Calculated properties

Formula; Symmetry; System; Functional; Remark; Result
CSi7; P-4m2; neutral carbon monovacancy, 32-atom cell; PBEsol; -; density of states within about 0.4 eV of the Fermi level 0.113 states/eV per atom
Sr2RuSnO6; I4/m; Al substituting for Sn, 1 in 4; PBEsol; -; "density of states within about 0.4 eV of the Fermi level 0.329 states/eV per atom; spin polarisation near the Fermi level -73.76 %; net spin moment of the cell 9 μB; largest spin moment on one atom 1.169 μB"
AlTaZrC; P-6m2; -; PBEsol; -; "lattice constant a 3.159 Å; lattice constant c 14.23 Å"
AuPb2Sn2; Aea2; -; PBE; -; computed band gap 0.00 eV
GaIn5N6(10-10) slab; P31m; 10.4 Å film; r2SCAN; -; electron affinity 4.71 eV
β-zirconium chloronitride; -; -; optB88-vdW; -; mean electron mass 0.85 electron masses
Zn2MgS3; Cm; neutral zinc monovacancy (site 1 of 4), 36-atom cell, from the pure elements; PET-OMat-S (machine-learned potential); -; defect formation energy 3.98 eV
NbTaP2(0 1 0) slab; Cm; 6.7 Å film; PBE; -; "mean distance to the nearest neighbour 2.463 Å; distance between the film's outermost nuclei 5.316 Å; shortest distance between two atoms 2.404 Å"
ZrHfSi2O8; I-4m2; gallium dopant on a silicon site (site 2 of 2), 1 in 6; PBEsol; -; "computed widest gap near the Fermi level 4.658 eV; computed gap between filled and empty levels 0.000 eV"
Au3Y3Sb4; I-43d; neutral gold antisite on the antimony site, 40-atom cell, from the pure elements; rev-vdW-DF2; doubtful: it includes the strain energy of another functional's geometry; defect formation energy 1.09 eV
InGaSe2; R3m; sheet, 4 layers; PBE+D3(BJ); -; hole mass (harmonic mean over directions) 1.327 m_e
SnPb4Te5; C2/m; neutral tin antisite on the lead site (site 1 of 2), 30-atom cell, from the pure elements; PBEsol; -; defect formation energy 0.20 eV